Q: What does PET-OMAD-S (machine-learned potential) give for half-Heusler HfPtGe (biaxially strained by +1.6% in the (111) plane)?
A: The V/N is 19.3 Å3/atom.

Task: estimate the N12 result for AuRhO2 (P63/mmc).
Answer: mh* (harmonic average over directions) 3.544 mₑ, modulus of rigidity (Hill average) 54.07 GPa, Young's modulus E in the Hill approximation 147.6 GPa, C11 252.1 GPa and C12 113.3 GPa

Task: estimate the HSE06+D3 result for PS (C2/c) (at 3 GPa) (remark: without LO-TO splitting).
Answer: highest phonon wavenumber at q = 0 (without LO–TO splitting) 498 cm-1

Q: What does SevenNet-l3i5 (machine-learned potential) give for KClF₆ (R-3) (under uniaxial strain of +0.75% in the [11-20] direction) (remark: doubtful)?
A: The E(ε) − E(0) is 0.056 meV per atom and the uniaxial stress (tension positive) is 0.155 GPa.

Task: estimate the DFT-r2SCAN result for L11 CuNi (R-3m).
Answer: lowest ω_opt(Γ) (< 0 if imaginary) 136.2 cm-1

Task: estimate the mBEEF result for CoPdNi₂In (P3m1).
Answer: V/N 14.5 Å3/atom

Q: What does r2SCAN+D3(BJ)-ATM give for Ba₂Al₃InSe₄Te₄ (Pm)?
A: The formation energy per atom is -1.22 eV atom⁻¹.

Q: What does DFT-r2SCAN give for RbScGeBr6 (P312)?
A: The density ρ is 3.435 g/cm³, the avg. NN distance rNN is 2.763 Å, the length of lattice vector a is 7.080 Å, the unit-cell edge length c is 7.601 Å and the mean bond length at the Br site for 2-fold coordination is 2.729 Å.

Q: What does DFT-PBEsol give for K₂YTlI₆ (R3)?
A: The mh* (harmonic average over directions) is 1.280 mₑ, the modulus of rigidity (Hill average) is 3.55 GPa, the Young's modulus E in the Hill approximation is 9.72 GPa, the C11 is 19.68 GPa and the C12 is 13.23 GPa.

Q: What does SOGGA11-X give for In3GaAlP5 (R3m)?
A: The calculated band-gap energy is 3.37 eV.

Task: estimate the DFT-r2SCAN result for CaAuSi₃ (I4mm) (same cell size and shape as CaCuSi₃).
Answer: phonon contribution to the basal-plane electrical resistivity at room temperature 14.06 μΩ-cm, ρph(300 K) along c 46.61 μΩ-cm, electron-phonon mass enhancement parameter λ 0.478 and electronic mean free path at room temperature 9.424 nm

Task: estimate the r2SCAN+SOC result for L12 Pt₃Sn (biaxially strained by +2% in the (001) plane).
Answer: near-Fermi-level density of states (DOS, window half-width ≈ 0.2 eV) 0.299 states/eV per atom, average vF 2.830 10⁵ m/s, E(ε) − E(0) 8.977 meV per atom and average in-plane stress (σxx + σyy)/2 (tensile > 0) 4.291 GPa